First-principles data

We ran r2SCAN+rVV10 on Zn substituting for Sn in Ti2Sn (space group P63/mmc) (1 in 12) (remark: doubtful) and found that its substitution energy E$_{sub}$ is 0.8 eV.
We ran DFT-HSE06 on Sn substituting for Ga (site 3 of 4) in InGa4P4As (space group Cm) (1 in 12) (remark: doubtful: it includes the strain energy of another functional's geometry) and found that its substitution energy E$_{sub}$ is 2.2 eV.
When Li substituting for Ga (5-fold site) in SrPtGa3 (space group C2/c) (1 in 18) is calculated with DFT-HSE06, the substitution energy E$_{sub}$ is 0.8 eV.
We ran DFT-r2SCAN on P incorporated on the Si sublattice (site 5 of 7) in ordered Ge$_{0.0625}$Si$_{0.9375}$ (space group #146) (1 out of 30) and found that its substitution energy E$_{sub}$ is 0.0 eV.
When N incorporated on the As sublattice (site 3 of 4) in Ga$_{6}$Al$_{2}$As$_{7}$Sb (space group #25) (1 out of 14) is calculated with DFT (LDA) (remark: doubtful: it includes the strain energy of another functional's geometry), the substitution energy E$_{sub}$ is 0.0 eV.
When Ta incorporated on the Y sublattice in Y$_{2}$Al$_{3}$Si$_{2}$ (space group #12) (1 out of 8) is calculated with PET-OMat-S (machine-learned potential), the substitution energy E$_{sub}$ is 1.9 eV.
When Ag incorporated on the Cu sublattice in CuBC$_{4}$N$_{4}$ (space group #215) (1 out of 4) is calculated with DFT-HSE06, the substitution energy E$_{sub}$ is 0.8 eV.
We ran optB88-vdW on Hf substituting for Zr (7-fold site) in Zr5Te4 (space group I4/m) (1 in 15) (remark: doubtful: it includes the strain energy of another functional's geometry) and found that its substitution energy E$_{sub}$ is 0.4 eV.
We ran PET-MAD-S 1.6 (machine-learned potential) on Ga incorporated on the Cu sublattice (next to 2 Ag, 6 Cu and 4 Pd) in Pd$_{2}$AgCu$_{5}$ (space group #139) (1 out of 20) and found that its substitution energy E$_{sub}$ is -1.0 eV.
We ran DFT-r2SCAN on Fe substituting for Ti (site 1 of 2) in HfTi2NbN4 (space group P4mm) (1 in 8) (remark: doubtful: it includes the strain energy of another functional's geometry) and found that its substitution energy E$_{sub}$ is 3.4 eV.
We ran MS-PBEl on Pb incorporated on the Bi sublattice in Ba$_{2}$SnBiO$_{6}$ (space group #225) (1 out of 4) (remark: doubtful: it includes the strain energy of another functional's geometry) and found that its substitution energy E$_{sub}$ is 0.4 eV.
When Se incorporated on the As sublattice (4-fold site) in KCd$_{2}$Zn$_{2}$As$_{3}$ (space group #166) (1 out of 12) is calculated with MACE-MPA-0 (machine-learned potential), the substitution energy E$_{sub}$ is -0.7 eV.
We ran DFT-PBEsol on Bi incorporated on the Sb sublattice in BaSbAs$_{2}$ (space group #12) (1 out of 8) and found that its substitution energy E$_{sub}$ is 0.2 eV.
When Hf incorporated on the Ti sublattice in Ti$_{2}$Si$_{3}$C$_{5}$ (space group #119) (1 out of 10) is calculated with DFT-r2SCAN, the substitution energy E$_{sub}$ is 0.2 eV.
When Sn substituting for V in B2 VRu (space group Pm-3m) (1 in 16) is calculated with DFT-r2SCAN, the substitution energy E$_{sub}$ is 0.3 eV.
We ran PET-OMAD-S (machine-learned potential) on P incorporated on the Ge sublattice (site 3 of 6) in SnSi$_{3}$CGe$_{3}$ (space group #6) (1 out of 12) and found that its substitution energy E$_{sub}$ is -0.2 eV.